Crystal  Space group  System  Method  Remark  Ionization potential [eV]  experiment
tetradymite-type Bi<sub>2</sub>Se<sub>2</sub>Te  -  2D sheet, N = 2 layers  DFT (LDA)  -  5.7  -
baddeleyite-type HfO<sub>2</sub>(001) surface  -  10.3 Å thick film  HSE06@PBE  -  8.3  -
3R-MoTe2  R3m  sheet, 2 layers  DFT (r2SCAN)  doubtful  4.9  MoTe2 (P63/mmc): ionisation energy = 4.9 eV ((0001) face, photoemission)
monoclinic ZrO<sub>2</sub>(001) surface  P2<sub>1</sub>/c, No. 14  10.4 Å thick film  DFT-PBEsol  -  7.1  -
lonsdaleite (C)  -  (10-11)-oriented surface, 8.7 Å film with H-terminated surfaces  DFT-PBE  -  3.3  -
rhombohedral ordered MgS<sub>0.5</sub>Se<sub>0.5</sub>(11-20) surface  R-3m, No. 166  9.4 Å thick film  HSE03  -  5.3  -
trigonal BAs  P3m1, No. 156  2D sheet, N = 3 layers  DFT (LDA)  -  5.1  -
trigonal ordered Cd<sub>0.5</sub>Zn<sub>0.5</sub>Se(11-20) surface  P3m1, No. 156  8.3 Å thick film  DFT-PBEsol  -  5.8  -